Simulation summary

- Hf2Zr3Rh3 (#71): r²SCAN real part of the dielectric function at 633 nm -6.5, imaginary permittivity ε″ at 633 nm 20
- CaHfZnSb3 (#11): r2SCAN+rVV10 σ_abs/V for a small spherical nanoparticle in water at λ = 400–700 nm 13 μm²/μm³, σ_abs/V for a small spherical nanoparticle in water at λ = 700–1350 nm 6.6 μm²/μm³
- SbClF3 (#6): HSE theoretical minimum direct energy gap 4.28 eV, theoretical Eg^SOC 4.01 eV, theoretical min. direct gap (incl. SOC) 4.25 eV
- CsBiPdF6 (Cm): HSE theoretical band gap 3.43 eV
- C24H36N2O6S2 (#2): r2SCAN+rVV10 shifted to the HSE06 gap direct absorption onset at α = 1 μm⁻¹ 2.95 eV, theoretical absorption threshold measured from the band-gap energy 0.01 eV, direct absorption onset at α = 10 μm⁻¹ 2.95 eV, direct-transition absorption coefficient α(589 nm) 0.00 per μm, photovoltaic efficiency limit of a 0.5 μm film from direct optical transitions 2.5 %
- BaPtIrO6 (#149): r2SCAN shifted to the HSE06 gap theoretical absorption threshold measured from the band-gap energy 0.20 eV, direct absorption onset at α = 10 μm⁻¹ 1.83 eV, direct-transition absorption coefficient α(589 nm) 60 per μm, photovoltaic efficiency limit of a 0.5 μm film from direct optical transitions 24.5 %
- NiAuBi2 (#164): r²SCAN hyperbolic bandwidth 0.00 eV, ⟨ε2^inter⟩ (800–2500 nm) 55
- Gd(SeO3)Cl (#62): r²SCAN mean atoms-in-molecules (AIM) charge on Gd 2.24 e, mean atoms-in-molecules (AIM) charge on Se 2.13 e, mean atoms-in-molecules (AIM) charge on Cl -0.76 e, mean atoms-in-molecules (AIM) charge on O -1.20 e
- ZnGa2TeS3 (#1): r²SCAN mean Bader atomic volume of zinc 14.3 Å³, mean Bader atomic volume of gallium 13.9 Å³, mean Bader atomic volume of tellurium 36.7 Å³, mean Bader atomic volume of sulfur 28.4 Å³
- Ag5Au7 (C2/m): r²SCAN Fermi-level DOS including spin-orbit effects 0.26 per eV per atom
- BaAg2SiTe2S2 (#5): r2SCAN+rVV10 average volume per atom 26.9 A^3/atom
- Zr4Ni2In5 (#10): r²SCAN average volume per atom 20.3 A^3/atom
- AlB2-type BaGa2 (#191): r²SCAN unscreened intraband plasma energy 2.94 eV, minimum unscreened ħω_p over polarizations 1.74 eV, lowest plasmon excitation energy 1.99 eV, width of the transparent window on the high-energy side of the plasmon 0.00 eV, solar absorptance αs (opaque) 53 %, visible light transmittance of a 10 nm film 51 %
- C5H9N2O8Tm (#20): r2SCAN+rVV10 electron band mass 5.80 m_0
- BaSrBiInO6 (P42/nnm): r²SCAN effective mass of electrons in the (001) plane 0.34 m_0, c-axis electron effective mass 0.36 m_0
- Na3Ag3ZnCl8 (R-3m): HSE theoretical minimum direct energy gap 4.24 eV, theoretical Eg^SOC 4.19 eV